Computed values

Within RPBE ΔSCF on r²SCAN+rVV10 geometries, a Cl atom (bonded to 3 Co of the surface; one of 2 alike) of reacted MoOCl4 (split into Cl2MoO (on Co) and 2 × Cl (on Co)) on uncovered (0001) face of cobalt (adsorption density 1.19 nm⁻²) (remark: not checked against measurements; other products may be lower) is found to have a core-level Cl 2p3/2 binding-energy shift (relative to Cl bonded to Mo in gaseous MoOCl4, after adding the adsorbate-free surface's work function) of -2.30 eV.

A recoiling Si atom in Si (Fd-3m) (bonded to 4 Si, 144-atom cell at 0 K, kicked about 3° off [221], 19° from pointing at a bonded neighbour, on a line that passes 0.8 Å from the Si atom 2.2 Å ahead, one trajectory after a recoil of 15.7 eV) was studied in r²SCAN molecular dynamics, where its kinetic energy of the struck atom (at 3.27 fs) equals 14.71 eV, its kinetic energy of the struck atom (at 5.54 fs) equals 12.50 eV, its kinetic energy of the struck atom (at 8.06 fs) equals 8.68 eV, its kinetic energy of the struck atom (at 11.22 fs) equals 4.37 eV, its kinetic energy of the struck atom (at 16.68 fs) equals 2.86 eV and its kinetic energy of the struck atom (at 24.25 fs) equals 2.58 eV.

Within r²SCAN+rVV10, AlCl3 on the α-cristobalite SiO2(101) facet with 4.9 Si–H bonds per nm² (molecular adsorption, coverage 0.61 nm⁻²) is found to have a deformation energy of the surface of 0.36 eV, a deformation energy of the adsorbate of 0.41 eV, an interaction energy of the deformed adsorbate and surface of -1.73 eV, a nonlocal dispersion term of the adsorption energy of -0.30 eV, a zero-point energy change on adsorption of 0.03 eV and a highest harmonic wavenumber of the adsorbate of 566 cm-1.

Within PBEsol, a 3-atom Pt cluster on a free monolayer of MoS2, with one top S in 16 missing (unreacted with the surface) (remark: the same calculation in r2SCAN+rVV10 missed its lab check) is found to have an energy of the heaped or upright form less the flat-lying form of 1.10 eV.

An In atom (bonded to 5 O; 2.83 Å from the defect) at an O vacancy holding two H (charge +2; as one H on metal and a hydroxyl; the missing O was bonded to 2 In, 1 Ga and 1 Zn; nearest metals Ga at 1.8 Å, In at 2.2 Å, Zn at 2.5 Å, In at 2.5 Å and In at 3.6 Å) in amorphous 2:3:1 indium-gallium-zinc oxide was studied in HSE06 on r²SCAN geometries (remark: such values missed their lab check, which had only other elements; a learned potential made the glass), where its quadrupole coupling C_Q of ¹¹⁵In equals 303 MHz.

Within PBEsol, Lu3Ru2Ge3 (Cmcm) (r2SCAN structure, axes a < b < c) is found to have a product ρλ of resistivity and mean free path (constant mean free path, along a) of 21.0 ×10⁻¹⁶ Ω m², a product ρλ of resistivity and mean free path (constant mean free path, along b) of 39.8 ×10⁻¹⁶ Ω m², a product ρλ of resistivity and mean free path (constant mean free path, along c) of 48.7 ×10⁻¹⁶ Ω m² and a product ρλ of resistivity and mean free path (constant mean free path, from the conductivity's mean over directions) of 32.2 ×10⁻¹⁶ Ω m².

An O atom (of a hydroxyl; neighbours In at 2.18 Å (which has 5 O), In at 2.30 Å (5 O), In at 2.35 Å (6 O); H at 0.977 Å; 0.98 Å from the defect) at interstitial H (charge +1; as a hydroxyl; nearest metals In at 2.6 Å, In at 2.6 Å, In at 2.7 Å, Ga at 2.8 Å and Ga at 2.8 Å) in amorphous InGaZnO4 of low density (5.53 g/cm³) was studied in LAK on r²SCAN geometries (remark: such values missed their lab check; a learned potential made the glass; includes a lasting rearrangement of the glass), where its quadrupole coupling C_Q of ¹⁷O equals -5.25 MHz and its field-gradient asymmetry η equals 0.47.

AlMeCl2 adsorbed on bare RuAl(110) (molecular adsorption, coverage 1.00 nm⁻²) was studied in r²SCAN+rVV10 (remark: at best metastable, as a reacted form is lower in r2SCAN+rVV10), where its net Bader charge on the adsorbate equals -0.07 e and its work function change on adsorption equals 0.13 eV.